First-principles data

Formula; Space group; System; Functional; Remark; Result
amorphous In-Zn oxide (In:Zn = 1:2); -; "O atom (bonded to 2 In and 2 Zn; 3.81 Å from the defect) at interstitial H (charge -1; as H on metal; nearest metals Zn at 1.6 Å, Zn at 1.8 Å, Zn at 2.5 Å, In at 2.9 Å and Zn at 3.3 Å)"; DFT-r2SCAN; "not checked against measurements; a learned potential made the glass; usually not the lowest form at this charge; without the cell's charged background, about 0.2 eV higher per unit of positive charge; with the core hole its sign may differ"; "initial-state O 1s core-level binding energy shift relative to the O average in the defect-free film 0.01 eV; O 1s binding energy shift without final-state effects, relative to the same atom in the absence of the defect 0.07 eV"
CF₂ on hydroxylated MgO(111) with a bridging-OH density of 13.1 per nm²; -; coverage 1.09 per nm², reacted: split into CHOF (with OH from the surface, unbound) and F (on Mg), 1 C-F bond opened; RPBE-D3//r²SCAN+rVV10; "not checked against measurements; other products may be lower"; adsorption energy with surface reaction, referenced to the gas-phase molecule (exothermic negative) -2.30 eV
hexagonal La₂O₃; P-3m1; antimony at the lanthanum position, charge +1, spin 1/2, about C3v symmetry, nucleus: O with 4 La at 2.35 to 2.48 Å, 3.99 Å from the atom with the most spin; r²SCAN on HSE06 geometries; this charge is never the stable one; "¹⁷O quadrupole coupling constant -0.52 MHz; atomic spin population (Voronoi partitioning) 0.012 electrons"
beta-Si₃N₄; P6₃/m; carbon at the silicon position complexed with carbon at the silicon position, net spin 1 μB at charge +1 and 0 μB at charge 0, in a metastable form at charge 0; DFT-HSE06; the pair isn't bound at some charges; "configuration-coordinate difference ΔQ between the q = +1 and q = 0 equilibrium geometries 1.00 amu^½ Å; maximum atomic displacement between charge states +1 and 0 0.14 angstrom"
tetragonal GeO₂; -; iron at the germanium position, charge -1, spin 5/2, about D2h symmetry, nucleus: Fe with 6 O at 1.96 to 1.99 Å, part of the defect and with the most spin; PBEsol on HSE06 geometries; -; atomic spin population (Voronoi partitioning) 4.048 electrons
gas-phase reaction Ru(C2H5)Cp(CO)2 + Si(OH)(OSiH3)3 → Ru(C2H5)(OH)(CO)2 + Si(OSiH3)3(cyclo[CHCHCHCHCH]); -; "second reactant: a molecular model of a lone silanol; surface modeled: silica"; ωB97X-D3(BJ); -; "ΔS of reaction at 1 bar and 298 K -4.6 J/(mol K); reaction zero-point energy change ΔE_ZPE -3.9 kJ mol⁻¹"
fluorinated α-Al2O3(0001), with 15.3 F per nm²; -; reaction Al(acnac)2* + F* + Hacnac(g) → Al(acnac)3* + HF(g) (acnac = 4-iminopent-2-en-2-olate) at a top Al atom (originally bonded to 3 O and 3 F), 1.37 nm² cell; ωB97M-V//r²SCAN+rVV10; "not checked against measurements; a state may be metastable; crowded by its periodic images"; ligand-uptake reaction energy 0.83 eV
the intermediate in the aqueous cleavage of the Si-O bond of Si(OH)2-O in the ring Si(OH)2O(SiH2O)2 (a cluster model of strained SiO2) by F⁻ with NH4⁺; -; "3 further explicit waters, etchant at 1 mol/L, its parts already together, associative path; at this point: adduct"; B3LYP-D4/C-PCM; -; "Si–O(leaving group) distance 1.807 angstrom; new Si–F bond length 1.702 angstrom; ∠(new bond, bond to LG) 174 °"
SnF₄(001); -; reaction Sn* + 4 F* + CO(g) → Sn vacancy + SnF4(CO)(g) at a top Sn atom (originally bonded to 6 F), 1.65 nm² cell; rev-vdW-DF2//r²SCAN+rVV10; not checked against measurements; overall reaction energy per atom removed 3.02 eV
Si vacancy with added H near the interface of nitrided SiO2 on 4H-SiC(11-20); -; 2.2 Å into the 4H-SiC from interface 1; DFT-r2SCAN; "one site in one model; a nearby site is lower; a lower state of another sort isn't counted; not checked against measurements"; E_bind(H) w.r.t. H_i 6.8 Å into 4H-SiC, positive if bound, E_F at CBM(4H-SiC) 3.29 eV
bare Ir(111); -; "N atom (in NH; bonded to H, and to 3 Ir of the surface) of the adsorbed product of the step NH2* → NH* + H* (earlier: NH2 is adsorbed alone), coverage 0.98 per nm²"; RPBE ΔSCF on r²SCAN+rVV10 geometries; the product may have lower forms; N 1s binding energy (referenced to the Fermi level, calibrated to one measured line) 398.24 eV
hydroxylated m-HfO₂(-111) with 2.3 terminal OH, 2.3 bridging OH and 2.3 H₂O per nm²; -; "C atom (in C4H12NSi; bonded to 3 H and C; one of 2 alike) of the adsorbed product of the step O-H* + SiH2(NEt2)2 → O-SiH2(NEt2)* + HNEt2, coverage 0.76 per nm²"; r²SCAN on r²SCAN+rVV10 geometries; the product may have lower forms; "ground-state q_Bader(C) -0.03 e; Bader charge on C in the core-hole state, including the charge of the hole -1.11 e; extra electrons in the adsorbate's Bader volumes with the core hole relative to the ground state (overestimate of charge transfer) 0.11; initial-state C 1s CLS range over like atoms (max − min) 0.23 eV"
aqueous conversion of [MoO(NO3)(OH)2(H2O)2] (distorted octahedral, doublet, ligand bound by 1 O) to [MoO(NO3)(OH)2(H2O)] (octahedral, doublet, ligand bound by 2 O); -; "balanced by liquid water; ligand, in any protonation state: nitrate"; r²SCAN-D4/SMD//B3LYP-D4 with no outer waters; not checked against measurements; standard-state Gibbs free energy change (25 °C) -5.1 kJ mol⁻¹
a-In–Ga–Zn–O with cation ratio In:Ga:Zn = 2:1:3; -; "O atom (bonded to 1 In and 2 Ga; to 2 In and 2 Ga without the defect; 3.69 Å from the defect) at an O vacancy with one H 3.7 Å away (charge +1; as H on metal; the missing O was bonded to 3 In and 2 Zn; the metals nearest to the vacant site are Zn at 2.2 Å, In at 2.2 Å, In at 2.3 Å, In at 2.5 Å and Zn at 2.5 Å)"; LAK on r²SCAN geometries; "such values missed their lab check; a learned potential made the glass; the sign means little, as η is near 1"; electric quadrupole coupling constant C_Q of the O-17 nucleus -3.56 MHz
amorphous In-Zn-O with In:Zn = 1:1; -; O atom (neighbours Zn at 1.96 Å (which has 4 O), Zn at 1.98 Å (4 O), In at 2.09 Å (5 O), In at 2.28 Å (6 O)), defect-free, quenched sample 7; HSE06 ΔSCF on r²SCAN geometries; "not checked against measurements; a learned potential made the glass"; O 1s XPS binding energy shift vs. the mean over O atoms in the defect-free film 0.41 eV
one F atom replacing one O atom in amorphous In-Ga-Zn oxide (In:Ga:Zn atomic ratio 3:1:2); -; at an O site originally bonded to Zn at 1.94 Å, Ga at 1.95 Å, Zn at 2.06 Å, In at 2.24 Å; HISS; "a learned potential made the glass; not checked against measurements; one site in one model; one of its charges may have a lower form; may include the glass's own relaxation; includes a lasting rearrangement of the glass"; (+/-) CTL below the CBM -1.62 eV
amorphous Ta₂O₅ with 4.7 OH/nm²; -; "reaction O-Ti(NMe2)3* + H2O → O-Ti(NMe2)2(OH)* + HNMe2 (co-reactant's ligand exchange; following O-H* + Ti(NMe2)4 → O-Ti(NMe2)3* + HNMe2; the grafted Ti is bonded to two O and one OH of the surface), 1.27 nm² cell"; r²SCAN+rVV10; "not checked against measurements; one patch of a glass that a learned potential made"; "precursor-state adsorption energy before reaction (negative = bound) -0.88 eV; energy of the separated products relative to the separated reactants, at the best site found -1.16 eV"
cyclo[CH₂CH₂CH₂CH₂CHCH]* → cyclo[CH₂CH₂CH₂CHCHCH]* + H* step on tetragonal MoSi₂(110) (Mo/Si termination); -; -; optB88-vdW//rev-vdW-DF2; the same calculation in rev-vdW-DF2 missed its lab check; "intrinsic activation energy of the surface step, from the adsorbed reactant 0.84 eV; apparent activation energy relative to the gas-phase reactant -0.45 eV"
cubic zinc-blende ZnO with Sc substituted on 8.33% of the cation sites and 4.17% of the cation sites left vacant for charge compensation; -; stress-free, one quasi-random Zn42Sc4O48 cell; HSE06 on r²SCAN+rVV10 geometries; not checked against measurements; "VBM relative to wurtzite, aligned at the anions 0.03 eV; LUMO level relative to the wurtzite phase's LUMO, aligned at the anions -0.13 eV"
amorphous In-Ga-Zn oxide (In:Ga:Zn = 3:1:1); -; "O atom (of a hydroxyl; neighbours In at 2.12 Å (which has 6 O), In at 2.28 Å (5 O); H at 0.984 Å; 0.98 Å from the defect) at interstitial H (charge -1; as a hydroxyl; nearest metals Ga at 2.4 Å, In at 2.5 Å, In at 2.6 Å, Ga at 2.9 Å and In at 3.1 Å)"; DFT-r2SCAN; "such values missed their lab check; a learned potential made the glass; it may ionize in a larger cell; metals trap two of the electrons, and in HSE06 such forms are almost never as stable as charge +1; includes a lasting rearrangement of the glass; the sign means little, as η is near 1"; "electric quadrupole coupling constant C_Q of the O-17 nucleus -4.32 MHz; η (EFG) 0.99"
amorphous Ga-Zn-O with Ga:Zn = 2:1; -; Ga atom (bonded to 4 O at 1.83 to 1.91 Å), defect-free, quenched sample 4; DFT-r2SCAN; "such values missed their lab check; a learned potential made the glass"; "nuclear quadrupole coupling constant C_Q of ⁷¹Ga 18.1 MHz; η (EFG) 0.30"
HfZrO₄; Pc; nitrogen at the oxygen position complexed with lanthanum at the zirconium position, polar orthorhombic phase, Hf and Zr in alternate (001) planes, charge +1, spin 1/2, on the O site with 2 Hf and 2 Zr at a mean 2.19 Å, about C1 symmetry, nucleus: Hf with 7 O at 1.99 to 2.45 Å and 1 N at 2.14 Å, 2.14 Å from the atom with the most spin; DFT-HSE06; the isotropic part lacks core polarization; "¹⁷⁷Hf isotropic hyperfine parameter a_iso -17.3 MHz; ¹⁷⁷Hf dipolar HFC A_dip (A∥ = A_iso + 2A_dip) -0.44 MHz"
a-In–Ga–Zn–O with cation ratio In:Ga:Zn = 1:4:1; -; "O atom (neighbours Ga at 1.84 Å (which has 4 O), Zn at 1.99 Å (4 O), In at 2.11 Å (6 O); 2.58 Å from the defect) at an O vacancy (charge 0; the missing O was bonded to 2 Ga and 1 Zn; nearest metals Ga at 1.5 Å, Ga at 1.6 Å, Zn at 2.2 Å, Zn at 3.6 Å and Zn at 3.6 Å)"; r²SCAN ΔSCF; "not checked against measurements; a learned potential made the glass"; O 1s XPS binding energy shift vs. the mean over O atoms in the defect-free film -0.32 eV
AlF₃ in amorphous form; -; ligand transfer F* + AlH(CH3)2 → H* + AlF(CH3)2, which hands H to a top Al atom (originally bonded to 5 F), 1.39 nm² cell; HSE06-D3(BJ)//r²SCAN+rVV10; "not checked against measurements; one site of one small amorphous model"; "adsorption energy of the unreacted molecule (negative = exothermic) -1.92 eV; energy of reaction between the separated reactants and the separated products -0.17 eV; reaction energy to the adsorbed products, referenced to the separated reactants, excluding desorption -1.42 eV; product desorption energy 1.26 eV"
the aqueous oxidation of the Ge-Sn bond of Ge(OH)3-SnH3 (a cluster model of GeSn) by peracetic acid; -; 3 further explicit waters, etchant at 1 mol/L, multistep oxidation; ωB97M-V/C-PCM//B3LYP-D4; this method missed its lab check; "G_rel of the intermediate (adduct, 25 °C, separated reactants as reference) 30.0 kJ mol⁻¹; ΔG of the second saddle point relative to separated reactants, Sn-O bond formation, Ge-Sn and O-O bond rupture, 2 H transfers, 25 °C 88.4 kJ mol⁻¹"
monoclinic ZrO2; P21/c; Cl on O's site next to a vacancy of O, charge 0, spin 1/2, on the O site with 3 Zr at a mean 2.09 Å and the O site with 3 Zr at a mean 2.09 Å, about C1 symmetry, nucleus: Zr with 7 O at 2.07 to 2.27 Å, 3.09 Å from the atom with the most spin; PBEsol on HSE06 geometries; -; atomic spin population (Voronoi partitioning) 0.166 electrons
amorphous In-Ga-O with In:Ga = 1:2; -; "O atom (bonded to 3 Ga; 3.09 Å from the defect) at interstitial H (charge +1; as a hydroxyl; nearest metals Ga at 2.3 Å, Ga at 2.7 Å, In at 2.7 Å, Ga at 2.8 Å and Ga at 2.9 Å)"; DFT-r2SCAN; "not checked against measurements; a learned potential made the glass; includes a lasting rearrangement of the glass; without the cell's charged background, about 0.2 eV higher per unit of positive charge; with the core hole its sign may differ"; "initial-state O 1s core-level binding energy shift relative to the O average in the defect-free film 0.08 eV; O 1s binding energy shift without final-state effects, relative to the same atom in the absence of the defect -0.29 eV"
regular-density glassy SiO₂ (structure created by bond switching); -; one Xe atom; transition-state theory on r²SCAN+rVV10; "not checked against measurements; the glass is a bond-switching model; uncertain by an order of magnitude or more; a real film may be far more permeable"; "log₁₀[P/(mol m⁻¹ s⁻¹ Pa⁻¹)] for the dilute gas at 25 °C, 5-cell median -56.7; log₁₀[P/(mol m⁻¹ s⁻¹ Pa⁻¹)] for the dilute gas at 200 °C, 5-cell median -41.1; log₁₀[P/(mol m⁻¹ s⁻¹ Pa⁻¹)] for the dilute gas at 400 °C, 5-cell median -33.2; log₁₀[P/(mol m⁻¹ s⁻¹ Pa⁻¹)] for the dilute gas at 900 °C, 5-cell median -25.1"
amorphous Ga-Zn-O with Ga:Zn = 1:2; -; "O atom (bonded to 1 Ga and 3 Zn; 3.05 Å from the defect) at an O vacancy holding one H (charge -1; as H on metal; the missing O was bonded to 2 Ga and 1 Zn; nearest metals Zn at 1.8 Å, Ga at 1.9 Å, Ga at 2.1 Å, Zn at 2.7 Å and Ga at 3.4 Å)"; HSE06 on r²SCAN geometries; "such values missed their lab check; a learned potential made the glass; metals trap two of the electrons, and in HSE06 such forms are almost never as stable as charge +1"; electric quadrupole coupling constant C_Q of the O-17 nucleus 2.32 MHz
CH₃OH(ads) → CH₃O(ads) + H(ads) on Ru(10-15) with 1.2 nm⁻² of preadsorbed 2,3-dimethylbutadiene; -; 1.69 nm² cell, dmbd: 2,3-dimethylbutadiene; optB88-vdW//rev-vdW-DF2; the same calculation in rev-vdW-DF2 missed its lab check on clean surfaces' barriers; "intrinsic activation energy of the surface step, from the adsorbed reactant 0.47 eV; reverse activation barrier from the separately adsorbed products 1.44 eV"
CaO; Fm-3m; in shear on (111) along [11-2], other stresses relaxed; DFT-r2SCAN; -; "strain normal to the shear plane at 1.4% shear strain 0.0 %; strain normal to the shear plane at 3.5% shear strain 0.1 %; strain normal to the shear plane at 7% shear strain 0.5 %; strain normal to the shear plane at 10.5% shear strain 1.1 %; strain normal to the shear plane at 14% shear strain 1.8 %; strain normal to the shear plane at 17.5% shear strain 2.8 %"
a-In–Ga–Zn–O with cation ratio In:Ga:Zn = 2:1:2; -; "O atom (bonded to 3 In; to 3 In and 1 Ga without the defect; 3.75 Å from the defect) at interstitial H (charge +1; as a hydroxyl; nearest metals Zn at 2.5 Å, In at 2.6 Å, In at 2.7 Å, Zn at 2.9 Å and In at 3.1 Å)"; LAK on r²SCAN geometries; "such values missed their lab check; a learned potential made the glass"; electric quadrupole coupling constant C_Q of the O-17 nucleus 3.00 MHz